We ran SCAN+rVV10 on hexagonal Ir2Cu3Al3 (P-62m) and found that its density of states N(E) averaged over approximately E_F ± 0.2 eV is 0.269 states/eV per atom.
When CdAuSn (F-43m) (on the lattice of AgAuSn) is calculated with LDA, the density of states N(E) averaged over approximately E_F ± 0.2 eV is 0.286 states/eV per atom and the average Fermi velocity is 11.72 10⁵ m/s.
When orthorhombic TiAlSi (Cmcm) (on the lattice of TiGaSi) is calculated with LDA, the density of states N(E) averaged over approximately E_F ± 0.2 eV is 0.523 states/eV per atom.
We ran PBEsol on orthorhombic TiV2 (Cmmm) and found that its density of states N(E) averaged over approximately E_F ± 0.2 eV is 1.491 states/eV per atom, its Voigt–Reuss–Hill shear modulus is 47.96 GPa, its E_Hill is 130.7 GPa, its Hill-averaged Poisson ratio is 0.363, its longitudinal acoustic velocity (polycrystalline average) is 6.162 km/s and its polycrystalline transverse sound velocity is 2.860 km/s.